Mg4NiSiH4 [P-42m] by r2SCAN -> mass density 2.37 g/cm³, energy relative to competing phases 69 meV atom⁻¹, cohesive energy of the solid 2.78 eV/atom, N(E_F) 0.03 per eV per atom
GdKGeSe4 [P2_1, no. 4] by PBE -> mass density 4.51 g/cm³, energy relative to competing phases -7 meV atom⁻¹, cohesive energy of the solid 3.82 eV/atom
D022 Pt3V [I4/mmm, no. 139] by PBE -> mass density 17.64 g/cm³, energy relative to competing phases -12 meV atom⁻¹, cohesive energy of the solid 5.96 eV/atom, N(E_F) 0.84 per eV per atom
Ba4Fe3O9 [Cm] by r2SCAN -> mass density 5.80 g/cm³, cohesive energy of the solid 5.29 eV/atom
LiV2O4 [Cm] by r2SCAN+U -> mass density 4.08 g/cm³, energy relative to competing phases 23 meV atom⁻¹
AlSbOF4 [Cc] by r2SCAN -> mass density 3.97 g/cm³, energy relative to competing phases 37 meV atom⁻¹, cohesive energy of the solid 4.78 eV/atom
WOsCsO6 [Imma, no. 74] by r2SCAN+U -> mass density 7.40 g/cm³
WTaSi [Pnma, no. 62] by PBE -> mass density 13.92 g/cm³, energy relative to competing phases 36 meV atom⁻¹, cohesive energy of the solid 7.39 eV/atom, N(E_F) 0.62 per eV per atom
ScCu2Si2 [I4/mmm] by PBE -> mass density 5.13 g/cm³, energy relative to competing phases -30 meV atom⁻¹, cohesive energy of the solid 4.56 eV/atom, N(E_F) 0.22 per eV per atom
marcasite-type manganese diantimonide [Pnnm, no. 58] by PBE -> mass density 7.44 g/cm³, energy relative to competing phases 11 meV atom⁻¹, cohesive energy of the solid 3.09 eV/atom, N(E_F) 0.76 per eV per atom
Al2Ru3Ce [P6/mmm, no. 191] by PBE -> mass density 7.95 g/cm³, energy relative to competing phases 179 meV atom⁻¹, cohesive energy of the solid 5.61 eV/atom, N(E_F) 1.47 per eV per atom
Sn2GaKS6 [P1, no. 1] by r2SCAN -> mass density 3.31 g/cm³, energy relative to competing phases 27 meV atom⁻¹, cohesive energy of the solid 3.56 eV/atom
TlAlSi2S6 [P1] by r2SCAN+rVV10 -> mass density 3.55 g/cm³, energy relative to competing phases -24 meV atom⁻¹, cohesive energy of the solid 4.31 eV/atom
CsTe [Pm-3m, no. 221] by PBE -> mass density 4.46 g/cm³, energy relative to competing phases 331 meV atom⁻¹, cohesive energy of the solid 2.13 eV/atom, N(E_F) 0.79 per eV per atom
Re6Sr2S11 [R-3c, no. 167] by r2SCAN -> mass density 7.17 g/cm³, energy relative to competing phases -22 meV atom⁻¹, cohesive energy of the solid 5.30 eV/atom
Bi4In2CdK2 [Cmce, no. 64] by r2SCAN+rVV10 -> mass density 7.35 g/cm³, cohesive energy of the solid 2.35 eV/atom, N(E_F) 0.288 per eV per atom
Be3Cu2Mg [P6/mmm, no. 191] by r2SCAN -> mass density 4.36 g/cm³, energy relative to competing phases 70 meV atom⁻¹, cohesive energy of the solid 3.55 eV/atom, N(E_F) 0.26 per eV per atom
VCoB2 [Pnma] by r2SCAN -> mass density 6.43 g/cm³, energy relative to competing phases 107 meV atom⁻¹, cohesive energy of the solid 5.94 eV/atom, N(E_F) 0.59 per eV per atom
CrF2 [Pca21] by r2SCAN+U+rVV10 -> mass density 3.87 g/cm³, energy relative to competing phases 52 meV atom⁻¹ [measured: CrF2 (P21/c): density 3.79 g/cm³ (298 K)]
CuOs9 [P-3m1, no. 164] by PBE -> mass density 20.85 g/cm³, energy relative to competing phases 40 meV atom⁻¹, cohesive energy of the solid 7.88 eV/atom, N(E_F) 0.63 per eV per atom
V4LiO5 [P-1, no. 2] by r2SCAN+U -> mass density 5.09 g/cm³, energy relative to competing phases -1 meV atom⁻¹, N(E_F) 0.17 per eV per atom
BeLi2O2 [P3_221, no. 154] by r2SCAN -> mass density 2.41 g/cm³, cohesive energy of the solid 4.80 eV/atom
MnVKH7 [C2/m, no. 12] by PBE -> mass density 2.90 g/cm³, cohesive energy of the solid 2.66 eV/atom, N(E_F) 0.24 per eV per atom
FeFr3Cl5 [Cmcm, no. 63] by r2SCAN+U+rVV10 -> mass density 5.17 g/cm³, energy relative to competing phases 47 meV atom⁻¹
Os2WTiB2 [P-62m, no. 189], spin polarisation off by r2SCAN -> mass density 15.00 g/cm³, cohesive energy of the solid 7.45 eV/atom, N(E_F) 0.31 per eV per atom
BiCaO2Br [P2_1/m, no. 11] by r2SCAN+rVV10 -> mass density 5.80 g/cm³, energy relative to competing phases 5 meV atom⁻¹, cohesive energy of the solid 4.55 eV/atom
boron phosphide [P6_3mc, no. 186] by PBE -> mass density 2.95 g/cm³, cohesive energy of the solid 5.29 eV/atom [measured: BP (F-43m): cohesive energy 984 kJ/mol (heats of formation); BP (sphalerite, F-43m): density 2.97 g/cm³ (theoretical (X-ray) density)]
IrYbB4 [Cmmm, no. 65] by r2SCAN -> mass density 11.28 g/cm³, energy relative to competing phases 15 meV atom⁻¹, cohesive energy of the solid 6.26 eV/atom, N(E_F) 0.35 per eV per atom
B2SeS2 [P21/m] by r2SCAN -> mass density 2.35 g/cm³, energy relative to competing phases 28 meV atom⁻¹, cohesive energy of the solid 4.54 eV/atom
TlDy [Pm-3m, no. 221] by r2SCAN -> mass density 11.39 g/cm³, energy relative to competing phases 21 meV atom⁻¹, N(E_F) 0.68 per eV per atom
DyLi7S5 [P2/m, no. 10] by r2SCAN -> mass density 2.71 g/cm³, energy relative to competing phases 27 meV atom⁻¹
Cu3Fe5S8 [Pmc21] by r2SCAN -> mass density 4.12 g/cm³, energy relative to competing phases 2 meV atom⁻¹, cohesive energy of the solid 4.22 eV/atom